Compound & System & Theory & Remark & Result \\
\hline
hydroxylated monoclinic HfO$_2$($\bar{1}$11) slab with a terminal OH density of 2.3 nm⁻² and a bridging OH density of 2.3 nm⁻² & reaction C3H9OSi* + H* → C3H10OSi at a full inhibitor layer of (dimethylamino)trimethylsilane (bound by SiMe3(NMe2) + H* → SiC3H9* + C2H7N; 3.1 per nm²), lateral cell area: 1.31 nm² & transition-state theory on r2SCAN+rVV10 & this method missed its lab check on layers' densities and losses; a lower path may exist; the loss may only thin the layer & common logarithm of the net per-site reaction rate in s⁻¹ at 150 °C, competition from other reactions ignored -2.9; common logarithm of the net per-site reaction rate in s⁻¹ at 250 °C, competition from other reactions ignored 1.3; common logarithm of the net per-site reaction rate in s⁻¹ at 350 °C, competition from other reactions ignored 4.1; common logarithm of the net per-site reaction rate in s⁻¹ at 450 °C, competition from other reactions ignored 6.1 \\
clean W(110) surface & reaction SiH3(NSi2H6) → SiH3* + NSi2H6* at a full inhibitor layer of butanethiol (bound by BuSH → C4H9S* + ½ H2; 6.1 per nm²), less one molecule per cell,, 1.48 nm² periodic slab, gas held at 10 Pa & transition-state theory on rev-vdW-DF2//r2SCAN+rVV10 & not checked against measurements; from a constrained structure, not a true saddle; its electronic state is in doubt; other bonds change too; the inhibitors move aside, over an unknown barrier; the reference layer relaxed to a lower form; the top may be a constrained point on the way into the layer; with estimated vibrations & common logarithm of the net per-site reaction rate in s⁻¹ at 150 °C, competition from other reactions ignored -7.4; common logarithm of the net per-site reaction rate in s⁻¹ at 250 °C, competition from other reactions ignored -6.0; common logarithm of the net per-site reaction rate in s⁻¹ at 350 °C, competition from other reactions ignored -5.0 \\